DFT results

B2 Cr1 V1 [Amm2, orthorhombic] was studied in r²SCAN, where its net magnetic moment equals 0.00 μB per atom. Within r²SCAN, Tl3CuSn2Se3S3 [P63] is found to have a net magnetic moment of 0.00 μB per atom. Within r²SCAN, Mg1 O6 Pb2 U1 [R3, rhombohedral] is found to have a net magnetic moment of 0.00 μB per atom. Within r²SCAN, Ag2 Br1 Cl1 [P4/mmm, tetragonal] is found to have a net magnetic moment of 0.00 μB per atom.